With DFT-r2SCAN, we obtain for double perovskite OsZnBa2O6 an electrons per atom (filled shells, Ba 5p) of 5.9, a band centre from the Fermi level (filled shells, Ba 5p) of -11.63 eV, an electrons per atom (filled shells, Zn 3d) of 9.9, a band centre from the Fermi level (filled shells, Zn 3d) of -5.87 eV, an electrons per atom (filled shells, Os 5d) of 5.1 and a band centre from the Fermi level (filled shells, Os 5d) of -5.29 eV.

Calculations on MnCuLiCl4 (Imma) with r²SCAN+U yield an electrons per atom (filled shells, Cu 3d) of 9.9, a band centre from the valence band top (filled shells, Cu 3d) of -0.43 eV, an electrons per atom (filled shells, Mn 3d) of 5.2, a band centre from the valence band top (filled shells, Mn 3d) of -4.29 eV, an electrons per atom (filled shells, Cl 3p) of 5.7 and a band centre from the valence band top (filled shells, Cl 3p) of -4.21 eV.

With DFT-r2SCAN, we obtain for AuCuYGe2 (I-4m2) an electrons per atom (filled shells, Ge 4s) of 1.4, a band centre from the Fermi level (filled shells, Ge 4s) of -9.64 eV, an electrons per atom (filled shells, Ge 4p) of 3.2 and a band centre from the Fermi level (filled shells, Ge 4p) of -3.96 eV.

With DFT-r2SCAN, we obtain for laurionite-type PbOHI an electrons per atom (filled shells, H 1s) of 0.3, a band centre from the valence band top (filled shells, H 1s) of -6.02 eV, an electrons per atom (filled shells, I 5p) of 5.4 and a band centre from the valence band top (filled shells, I 5p) of -1.00 eV.

Calculations on BaNi2Ga2 (P21/c) with DFT-r2SCAN yield an electrons per atom (filled shells, Ga 4p) of 2.5 and a band centre from the Fermi level (filled shells, Ga 4p) of -2.48 eV.

Calculations on Bi4Pt2Ba3 (C2/m) with r²SCAN+rVV10 yield an electrons per atom (filled shells, Bi 6p) of 3.9 and a band centre from the Fermi level (filled shells, Bi 6p) of -2.64 eV.

Calculations on PuCuF6 (P-1) with r²SCAN+U yield an electrons per atom (filled shells, F 2p) of 5.5 and a band centre from the valence band top (filled shells, F 2p) of -4.05 eV.

Calculations on Hf2FeLaN4 (Cmcm) with DFT-r2SCAN yield an electrons per atom (filled shells, Hf 5d) of 2.1, a band centre from the Fermi level (filled shells, Hf 5d) of -4.39 eV, an electrons per atom (filled shells, N 2p) of 4.1 and a band centre from the Fermi level (filled shells, N 2p) of -4.45 eV.